With r²SCAN+rVV10, we obtain for ethylene glycol adsorbed on hydroxylated α-Al2O3(0001), with 15.3 bridging OH per nm² (coverage 0.73 per nm², intact) a surface preparation energy (distortion to the adsorption geometry) of 0.16 eV, an E_def(adsorbate) of 0.18 eV, an adsorbate-surface interaction energy E_int at the adsorbed geometry of -1.37 eV and a non-local van der Waals contribution to the adsorption energy of -0.26 eV.